Calculated properties

Cu2ZnGeTe4 (I-42m), Pt substituting for Zn, 1 in 4
functional: WC
remark: doubtful: it includes the strain energy of another functional's geometry
ΔE$_{sub}$: 0.97 eV

Ba$_{2}$PtSi (Amm2), point defect Cs$_{\mathrm{Ba}}$ (next to 6 Ba, 3 Pt and 4 Si), 1 out of 16
functional: LDA
mean density of states in a window of roughly ±0.4 eV centred on E$_{F}$: 0.596 states/eV per atom

infinite-layer CaCuO$_{2}$, point defect Se$_{\mathrm{O}}$, 1 out of 16
functional: HSE06
mean density of states in a window of roughly ±0.4 eV centred on E$_{F}$: 0.145 states/eV per atom

Pd3Pt5Si2Ge6 (Pm)
functional: HISS
mean density of states in a window of roughly ±0.4 eV centred on E$_{F}$: 0.216 states/eV per atom

Pd6NiIn5 (Immm), (001) surface, 6.5 Å film
functional: r2SCAN
surface energy γ: 0.85 J/m2

(110) MnCoPtGa surface (F$\bar{4}$3m), 4.2 Å thin film
functional: PBEsol
surface energy γ: 1.89 J/m2

(110) CaRhP surface (I4$_{1}$md), 10.2 Å thin film
functional: LDA
mean density of states in a window of roughly ±0.2 eV centred on E$_{F}$: 0.423 states/eV per atom

Cr$_{2}$B (I4/mcm), point defect Sb$_{\mathrm{Cr}}$, 1 out of 16
functional: PBEsol
mean density of states in a window of roughly ±0.4 eV centred on E$_{F}$: 0.799 states/eV per atom

Ba$_{3}$NiN$_{2}$O (P4/mmm)
functional: r2SCAN
cell parameter a: 4.051 Å
unit-cell parameter c: 9.147 Å

Nb$_{2}$V$_{2}$C$_{3}$ (C2/m)
functional: SOGGA
remark: doubtful: it includes the strain energy of another functional's geometry
E$_{f}$: -0.65 eV atom⁻¹

Al4P2AsSb (I-4), neutral P vacancy (site 1 of 2), 40-atom cell
functional: PBEsol
remark: doubtful: the moment doesn't fit the electron count, so bands are partly filled on this k-mesh
net spin magnetization integrated over the cell: 0.556 Bohr magnetons
largest local spin magnetic moment μ$_{spin}$: 0.019 Bohr magnetons

V4CP2N (P-3m1), neutral N-on-P antisite, 32-atom cell, from the pure elements
functional: HSE06
remark: doubtful: it includes the strain energy of another functional's geometry
energy of formation: 1.46 eV